First-principles data

Calculations on LiTi3Se6 (space group P-3m1) with DFT-LDA yield a DOS within ~0.2 eV of E_F of 0.431 states/eV per atom.